Formula & Symmetry & System & Theory & Remark & Result & experimental value \\
\hline
TaV3O8 & R-3 & - & vdW-DF-C09 & - & formation enthalpy -2.64 eV/atom & - \\
PbCd3Se3Te & Pmm2 & - & r²SCAN & - & formation enthalpy -0.61 eV/atom & - \\
TlCuSe & P63/mmc & - & GGA-PBEsol & - & second-order elastic constant C44 17.98 GPa; VRH Poisson's ratio 0.355; longitudinal acoustic velocity (polycrystalline average) 2.900 km s⁻¹; shear sound speed (polycrystalline) 1.375 km s⁻¹; Θ_D (elastic) 162.4 K & - \\
CaFeIrGe2 & I-4m2 & -0.75% biaxial strain in the (100) plane & HSE & - & magnetic moment 0.64 Bohr magnetons per atom & - \\
MAX-phase V2GaC & - & +1% biaxial strain in the (0001) plane & HSE & - & mean atomic volume 11.7 Å³/atom & - \\
In4Al2Sb3As3 & P-4m2 & +2.4% biaxial strain in the (001) plane, other dimensions held & TASK & - & median energy of optical excitations 4.155 eV & - \\
SiO2 & P212121 & -1% biaxial strain in the (001) plane & r²SCAN & - & electron effective mass m* 0.53 mₑ & SiO2 (amorphous): electron mass 0.5 m_e (film, tunnelling effective mass, thermally grown thin oxide, Fowler-Nordheim tunnelling) \\
GaBr2 & C2/m & at 1.5 GPa & r2SCAN+rVV10 & - & directionally averaged hole effective mass (harmonic mean) 0.865 mₑ; median energy of optical excitations 7.006 eV & - \\
Ti2IrRh5 & I4/mmm & - & GGA-PBEsol & - & DOS near E_F (about ±0.2 eV) 0.903 states/eV per atom & - \\
C4Cl3CoO4Si & R3 & - & PBEsol+DMFT & - & largest paramagnetic-state d-shell local moment at long times 0.024 Bohr magnetons; maximum equal-time d-shell moment 1.280 Bohr magnetons & - \\
ordered Mg0.5Cd0.5Se & Amm2 & - & PET-OMat-S (machine-learned potential) & - & mean atomic volume 29.9 Å³/atom & - \\
ordered Ga0.5Al0.5Se & P-6m2 & - & SCAN+rVV10 & - & calculated lowest direct bandgap 1.784 eV & - \\
Pd2Au3NiIn3 & P-62m & at 5 GPa & DFT-LDA & - & calculated E_gap 0.00 eV & - \\
Y4AuZn & P4/mmm & +2.4% biaxial strain in the (001) plane, other dimensions held & AM05 & - & DOS near E_F (about ±0.2 eV) 1.396 states/eV per atom & - \\
ordered Ba0.5Sr0.5Si2 & P6/mmm & on the lattice of BaCaSi4 & DFT-LDA & - & DOS near E_F (about ±0.4 eV) 0.486 states/eV per atom & - \\
AlZn2SbO6 & R3 & - & optB88-vdW & - & electron effective mass m* 0.24 mₑ & - \\
PdSi2 & C2/m & - & HSE & - & DOS near E_F (about ±0.2 eV) 0.205 states/eV per atom & - \\
HgGaBr4 & P-1 & - & r2SCAN+D3(BJ) & - & electron effective mass m* 1.25 mₑ & - \\
ZrGe & P63/mmc & started as wurtzite & r²SCAN & - & formation enthalpy -0.48 eV/atom & - \\
BaCaIr3Rh & R-3m & - & GGA-PBEsol & - & DOS near E_F (about ±0.4 eV) 1.081 states/eV per atom & - \\
SnS2 & P-6m2 & - & GW (G0W0@r2SCAN) & - & E_onset (α = 10 μm⁻¹) 2.642 eV; optical reflectivity at a wavelength of 589 nm 26.02 %; refractive index at 589 nm 3.074; refractive index at 193 nm 2.990; 193 nm extinction coefficient 1.668 & SnS2 (P-3m1): refractive index 2.16 (at 589 nm, least principal value) \\
Mo4Mn5CrFe2 & C2/m & - & SOGGA & - & DOS near E_F (about ±0.4 eV) 1.234 states/eV per atom & - \\
FrAgCu2S2 & C2/c & P-1 order & mBEEF & doubtful: it includes the strain energy of another functional's geometry & energy per atom referenced to the C2/m-ordered phase with 67% unlike pairs 0.594 meV/atom & - \\
Au2InSn & P4/mmm & - & WC & doubtful & mean magnitude of the group velocity on the Fermi surface 9.214 10⁵ m/s & - \\